With r²SCAN, we obtain for Mn<sub>2</sub>Fe<sub>2</sub>Co(0 1 0) [Fmmm, orthorhombic] (7.9 Å film) a density of states within about 0.2 eV of the Fermi level of 0.745 states/eV per atom, a spin polarisation near the Fermi level of -58.62 % and a largest spin moment on one atom of 4.079 μB.
Calculations on MgVCo<sub>2</sub>(1 1 0) [P4/mmm, tetragonal] (6.1 Å film) with r2SCAN+rVV10 (remark: doubtful) yield a net magnetic moment of 0.2 μB per atom.